Calculated properties

Formula  Symmetry  System  Functional  Result
C6H6ON2S2  #14  -  r2SCAN+rVV10  K0 12 GPa
Mg24Al15AsN32  P1  no spin  r2SCANh  crystal density 3.23 g/cm³
Sr23MgNb4O32  Cm  -  DFT (r2SCAN)  mean atomic volume 16.9 Å³/atom
eta-OTi3Zn3  -  -  DFT (r2SCAN)  net magnetization 0.00 μB/atom